| crystal | symmetry | case | theory | highest zone-center phonon frequency of the computed cell [1/cm] |
|---|---|---|---|---|
| Ga₆Te₂SeS₃ | - | atomically thin sheet | MACE-MPA-0 (machine-learned potential) | 284.6 |
| TaP | Fdd2 | - | PET-OMat-S (machine-learned potential) | 399.4 |
| β-KBiS₂ | - | - | DFT-r2SCAN | 254.2 |
| rock-salt ZnO | Fm3̄m | - | DFT-PBE | 433.7 |